DFT results

We ran r2SCAN+rVV10 on TiAlN2(001) [rock salt (100)] on top of LiF(100), lattice match 2 and found that its shortest nearest-neighbor distance across the interface is 2.79 angstrom and its interfacial dipole shift is 0.447 eV.
When Fm-3m LiF(100) on P-43m Cu3NbS4(100) is calculated with r2SCAN+rVV10, the shortest nearest-neighbor distance across the interface is 1.92 angstrom.
When AlB2-type YSi2(10-10) on top of cubic ZnS(110) is calculated with r2SCAN+rVV10, the shortest nearest-neighbor distance across the interface is 2.48 angstrom and the interfacial dipole shift is -0.583 eV.
When PbSe(100) on top of In2O3(100) is calculated with r2SCAN+rVV10, the shortest nearest-neighbor distance across the interface is 2.23 angstrom.
We ran r2SCAN+rVV10 on Fe(110) on top of CuGaTe2(110) and found that its shortest nearest-neighbor distance across the interface is 2.38 angstrom and its interfacial dipole shift is 0.706 eV.
When Pbcn V2C(110) on Cmcm SnSe(111) is calculated with r2SCAN+rVV10, the shortest nearest-neighbor distance across the interface is 2.50 angstrom and the interfacial dipole shift is -0.406 eV.
When Cu(100) on top of CaSnF6(01-12), lattice match 3 is calculated with r2SCAN+rVV10, the shortest nearest-neighbor distance across the interface is 2.11 angstrom and the interfacial dipole shift is 0.347 eV.
When C2/m TaSb2(001) on Fm-3m KBr(110) is calculated with r2SCAN+rVV10, the shortest nearest-neighbor distance across the interface is 3.22 angstrom and the interfacial dipole shift is 0.690 eV.
When hexagonal Co(10-10) on top of InF3(10-14), lattice match 2 is calculated with r2SCAN+rVV10, the shortest nearest-neighbor distance across the interface is 1.94 angstrom and the interfacial dipole shift is -2.75 eV.
We ran r2SCAN+rVV10 on ErSb(100) on top of cubic ZnS(100) and found that its shortest nearest-neighbor distance across the interface is 2.56 angstrom and its interfacial dipole shift is -0.238 eV.
We ran r2SCAN+rVV10 on P63/mmc Ti(10-11) on F-43m CuI(110) and found that its shortest nearest-neighbor distance across the interface is 2.46 angstrom and its interfacial dipole shift is -0.190 eV.
When Ti5Si3(10-10) on top of GaSb(110) is calculated with r2SCAN+rVV10, the shortest nearest-neighbor distance across the interface is 2.60 angstrom and the interfacial dipole shift is -0.781 eV.
When PbF2(110) on top of Cu2O(110) is calculated with r2SCAN+rVV10, the shortest nearest-neighbor distance across the interface is 1.85 angstrom.
We ran r2SCAN+rVV10 on CaSe(100) on top of cubic SrZrO3(100) and found that its shortest nearest-neighbor distance across the interface is 2.36 angstrom and its interfacial dipole shift is 1.94 eV.
When In(101) on top of CaZrO3(010) is calculated with r2SCAN+rVV10, the shortest nearest-neighbor distance across the interface is 2.30 angstrom and the interfacial dipole shift is 2.35 eV.
When P63/mmc Tm(10-11) on R-3m BaGeF6(11-20) is calculated with r2SCAN+rVV10, the shortest nearest-neighbor distance across the interface is 2.06 angstrom and the interfacial dipole shift is 0.404 eV.
We ran r2SCAN+rVV10 on ZrTe3(001) on top of GaAs(100), lattice match 2 and found that its shortest nearest-neighbor distance across the interface is 2.92 angstrom and its interfacial dipole shift is 0.00926 eV.
When Fm-3m LiBr(100) on Fd-3m Si(100), fit 2 is calculated with r2SCAN+rVV10, the shortest nearest-neighbor distance across the interface is 2.49 angstrom and the interfacial dipole shift is -1.04 eV.
When bcc W(110) on top of BAs(111)B, lattice match 2 is calculated with r2SCAN+rVV10, the shortest nearest-neighbor distance across the interface is 2.08 angstrom and the interfacial dipole shift is -0.00262 eV.
When Fd-3m ScNi2(111) on R-3c Ga2O3(0001) is calculated with r2SCAN+rVV10, the shortest nearest-neighbor distance across the interface is 2.13 angstrom and the interfacial dipole shift is -0.956 eV.
When CuSe2(101) on top of AlSb(100) is calculated with r2SCAN+rVV10, the shortest nearest-neighbor distance across the interface is 2.39 angstrom and the interfacial dipole shift is -0.177 eV.
When I4/mmm In(101) on P63/mmc InGaO3(0001) is calculated with r2SCAN+rVV10, the shortest nearest-neighbor distance across the interface is 2.24 angstrom and the interfacial dipole shift is -1.22 eV.
We ran r2SCAN+rVV10 on ZrH2(101) on top of GaTe(20-1) and found that its shortest nearest-neighbor distance across the interface is 2.64 angstrom and its interfacial dipole shift is -0.0971 eV.
We ran r2SCAN+rVV10 on Ti(0001) on top of NaBr(100), lattice match 2 and found that its shortest nearest-neighbor distance across the interface is 2.83 angstrom and its interfacial dipole shift is 2.62 eV.